Computed values

Task: estimate the PBEsol (partly with r2SCAN force constants) + T-matrix result for a Sb dopant on a Si site in beta-Si₃N₄ (charge state +1) (remark: not checked against measurements; the defect's scattering is probably a little low; a weak resonance can come from the cell's size; this method makes the pure crystal's conductivity far too high).
Answer: resonant phonon-scattering frequency 4.1 THz

Task: estimate the HSE06 (partly with r2SCAN force constants) + T-matrix result for Ni on C's site in 3C-SiC in F-43m (neutral) (remark: not checked against measurements; from a small supercell, whose images affect the defect strongly).
Answer: resonant phonon-scattering frequency 3.2 THz

Task: estimate the PBEsol (partly with r2SCAN force constants) + T-matrix result for a Hf dopant on a Si site in zinc-blende GeSi (modeled as ordered, uncharged defect) (remark: not checked against measurements; from a small supercell, whose images affect the defect strongly; the real, disordered material conducts heat much less well).
Answer: resonant phonon-scattering frequency 1.4 THz

Task: estimate the PBEsol (partly with r2SCAN force constants) + T-matrix result for a substitutional Mn impurity in Si-I (neutral defect with 3 unpaired electrons) (remark: not checked against measurements; leaves out scattering by the defect's spin or reorientation; rough, as its electronic state depends on the k-points; rough, as an atom is too loosely held to be harmonic).
Answer: resonant phonon-scattering frequency 0.84 THz

Task: estimate the r2SCAN + T-matrix result for a K dopant on an Al site in 2H-AlN (charge state -2) (remark: not checked against measurements; the defect's scattering is probably a little low; a weak resonance can come from the cell's size).
Answer: resonant phonon-scattering frequency 3.9 THz

Task: estimate the HSE06 (partly with r2SCAN force constants) + T-matrix result for interstitial Cu in zinc-blende AlP (charge state +1) (remark: not checked against measurements; the defect's scattering is probably a little low; a weak resonance can come from the cell's size).
Answer: resonant phonon-scattering frequency 2.5 THz

Task: estimate the HSE06 (partly with r2SCAN force constants) + T-matrix result for a Cd dopant on a Zn site in wurtzite ZnO in P6₃mc (neutral charge state) (remark: not checked against measurements).
Answer: resonant phonon-scattering frequency 2.3 THz

Q: What does r2SCAN + T-matrix give for a Ta dopant on a Zn site in ZnInGaO₄ in R3m (ordered approximant, net defect charge +3 e) (remark: not checked against measurements; the defect's scattering is probably a little low; a weak resonance can come from the cell's size; the real, disordered material conducts heat much less well)?
A: The resonant phonon-scattering frequency is 1.9 THz.

Q: What does PBEsol (partly with r2SCAN force constants) + T-matrix give for interstitial Zn in zinc-blende GaAs in F-43m (charge +2) (remark: not checked against measurements; the defect's scattering is probably a little low; a weak resonance can come from the cell's size)?
A: The resonant phonon-scattering frequency is 3.6 THz.

Task: estimate the r2SCAN + T-matrix result for Ce on C's site in C in Fd-3m (neutral) (remark: not checked against measurements).
Answer: resonant phonon-scattering frequency 3.9 THz

Task: estimate the r2SCAN + T-matrix result for a Sc dopant on an In site in ZB InAs (neutral charge state) (remark: not checked against measurements; the host's gap nearly or wholly closes in this functional).
Answer: resonant phonon-scattering frequency 2.4 THz

Task: estimate the PBEsol (partly with r2SCAN force constants) + T-matrix result for interstitial O in BN in F4̄3m (charge state +1, 1 unpaired electron) (remark: not checked against measurements; the defect's scattering is probably a little low; a weak resonance can come from the cell's size; leaves out scattering by the defect's spin or reorientation; from a small supercell, whose images affect the defect strongly).
Answer: resonant phonon-scattering frequency 9.5 THz

Q: What does HSE06 (partly with r2SCAN force constants) + T-matrix give for interstitial As in zinc-blende BP in F4̄3m (charge state -1) (remark: not checked against measurements; from a small supercell, whose images affect the defect strongly)?
A: The resonant phonon-scattering frequency is 4.1 THz.

Q: What does r2SCAN + T-matrix give for O on Ge's site in diamond-cubic Ge in Fd-3m (charge -1, 1 unpaired electron, O relaxed off the site, like an interstitial beside a vacancy) (remark: not checked against measurements; leaves out scattering by the defect's spin or reorientation; rough, as an atom is too loosely held to be harmonic)?
A: The resonant phonon-scattering frequency is 1.1 THz.

Task: estimate the r2SCAN + T-matrix result for Mn on Al's site in alpha-Al2O3 in R-3c (charge -1, 5 unpaired electrons) (remark: not checked against measurements; the defect's scattering is probably a little low; a weak resonance can come from the cell's size; leaves out scattering by the defect's spin or reorientation).
Answer: resonant phonon-scattering frequency 5.1 THz

Task: estimate the r2SCAN + T-matrix result for interstitial H in cubic InP in F4̄3m (charge state +1) (remark: not checked against measurements; the defect's scattering is probably a little low; a weak resonance can come from the cell's size; rough, as an atom is too loosely held to be harmonic).
Answer: resonant phonon-scattering frequency 1.3 THz